DFT results

| compound | system | theory | smallest distance between an oxygen atom and any molybdenum atom [Å] | Bader charge q_B of the O impurity [e] | additional expansion perpendicular to the boundary plane vs. the clean boundary [Å] |
|---|---|---|---|---|---|
| O at the (114)[1-10] Σ9 STGB of bcc Mo | interstitial, 4.75 solute atoms per nm² | r2SCAN | 2.07 | -1.23 | 0.26 |